Crystal	Functional	Remark	Interfacial spacing d [Å]
Mo(110) on KCl(001) (rock salt structure)	r2SCAN+rVV10	-	2.91
Ti (0001) on top of TiN (110)	r2SCAN+rVV10	-	1.85
Rh (001) on top of zinc blende-structured BN (110)	r2SCAN+rVV10	-	1.86
Pb (001) on top of SnO<sub>2</sub> (100)	r2SCAN+rVV10	-	2.16
Ta(110) on Pd2Si(11−21) (Fe2P structure)	r2SCAN+rVV10	-	2.02
Mo (110) on top of LaScO<sub>3</sub> (001)	r2SCAN+rVV10	-	1.57
Rh (111) on top of CaMoO<sub>4</sub> (001)	r2SCAN+rVV10	-	1.98
TiAl (101) on top of RuO<sub>2</sub> (100)	r2SCAN+rVV10	the interface didn't stay intact	-0.21